amorphous In-Ga-Zn oxide (In:Ga:Zn = 4:2:3), O atom (bonded to 1 In, 1 Ga and 1 Zn; 3.03 Å from the defect) at an O vacancy holding one H (charge -1; as H on metal; the missing O was bonded to 3 In and 1 Zn; nearest metals In at 2.2 Å, In at 2.2 Å, Zn at 2.3 Å, In at 2.3 Å and Ga at 3.2 Å) by DFT (r2SCAN) (remark: not checked against measurements; a learned potential made the glass; it may ionize in a larger cell; metals trap two of the electrons, and in HSE06 such forms are almost never as stable as charge +1; without the cell's charged background, about 0.2 eV higher per unit of positive charge; with the core hole its sign may differ) -> initial-state O 1s binding energy relative to the average for oxygen in the defect-free film 0.16 eV, initial-state O 1s core-level shift (CLS) from the same atom's binding energy in the pristine structure 0.05 eV
zinc-blende indium phosphide, point defect Ge_{In}, q = +1 by hybrid DFT (HSE06) -> on-site IFC of Ge (isotropic) 11.7 eV/Å²
CH3C(CH)CH3 adsorbed on Al-terminated Al3Ti(110) by rev-vdW-DF2 (remark: this method missed its lab check) -> formation energy with CH4(g) and H2(g) as reference states 3.04 eV
Ir4Si5 (P21/m), r2SCAN structure, axes b < a < c by LAK -> ⟨v_F⟩ 7.49 ×10⁵ m/s
osmium–lead neutral-atom pair in isolation, zero of energy at infinitely separated atoms, lowest electronic state obtained by scalar-relativistic PBE0 (remark: not checked against measurements) -> interaction energy at a separation of 0.45 Å 8139.4 eV, interaction energy at a separation of 0.5 Å 5643.8 eV, interaction energy at a separation of 0.6 Å 2931.7 eV, interaction energy at a separation of 0.7 Å 1640.7 eV, interaction energy at a separation of 0.8 Å 959.0 eV, interaction energy at a separation of 0.9 Å 580.4 eV
an extra Ca atom in organosilicate glass (SiCOH) with one methyl group to three Si, charge +2, Fermi level at mid-gap, mean over cells' lowest sites by r2SCAN+rVV10 on r2SCAN geometries (remark: not checked against measurements; the glass is a bond-switching model) -> solution energy with bulk calcium as the reference state -1.58 eV, formation energy with μ_Ca set to the energy of an isolated Ca atom -3.82 eV
MoSi2 (I4/mmm), randomly placed P atoms on Si sites, 12.2 per 100 lattice sites, or 18% of the Si sites by DFT-PBEsol -> g(E_F), electronic density of states per atom at the Fermi level 0.25 states/(eV atom)
carbon (Fd-3m, #227), point defect Cu_{C}, net magnetization 2 μB (q = -1), 1 μB (q = -2) by DFT (r2SCAN) (remark: such values missed their lab check) -> PL FWHM (0 K, hole capture, initial charge -2) 0.19 eV